Computed values

When monoclinic MoReS₂Se₂ (No. 6) (biaxial ε∥ = +2.4%, (001) plane) is calculated with WC+SOC, the density of states within about 0.4 eV of the Fermi level is 0.224 states/eV per atom.

When TiPtSi (F-43m) is calculated with PBE, the Poisson's ratio (Hill average) is 0.320, the longitudinal speed of sound in a polycrystal is 5.400 km/s, the transverse speed of sound in a polycrystal is 2.781 km/s and the elastic Debye temperature is 359.6 K.

We ran LDA on HgCdSeTe (P3m1) and found that its shear modulus (Hill average) is 13.73 GPa, its Young's modulus (Hill average) is 38.18 GPa, its elastic constant C11 is 79.63 GPa, its elastic constant C12 is 52.63 GPa, its elastic constant C13 is 43.45 GPa and its elastic constant C33 is 85.72 GPa.

We ran B3LYP on tetragonal Mo₂O₁₂TeW (No. 75) (biaxial ε∥ = -0.75%, (100) plane) and found that its calculated band gap is 2.2 eV.

We ran PBE on tetragonal Al₂BiO₆Y (No. 121) and found that its density is 6.973 g/cm³, its mean distance to the nearest neighbour is 2.007 Å, its lattice constant a is 5.298 Å, its lattice constant c is 7.600 Å and its mean distance from the Bi site to its 4 nearest neighbours is 2.449 Å.

We ran PBEsol on tetragonal GeHf₂ (No. 140) (biaxial ε∥ = +2%, (001) plane) and found that its density of states within about 0.2 eV of the Fermi level is 0.404 states/eV per atom.

We ran GFN1-xTB (tight binding) on tetragonal Si₂Sn (No. 139) and found that its energy relative to the P-3m1 structure is 89.55 meV/atom.

We ran PBE on monoclinic Ge₂HfO₈Ti (No. 6) ([010] axis strained uniaxially by +2.4%) (remark: doubtful) and found that its mean electron mass is 5.26 electron masses.